First-principles data

La2Ti2O5S (P4/mmm, tetragonal) | PBEsol | V/N 13.4 Å³/atom
ErCrTaO6 (C2) | PBE+U | V/N 12.4 Å³/atom